* Cs2ZrF6 (space group P-3m1): r2SCAN+rVV10 net spin moment 0.00 Bohr magnetons per atom
* MgRhIr<sub>2</sub> (space group Imm2): r2SCAN net spin moment 0.00 Bohr magnetons per atom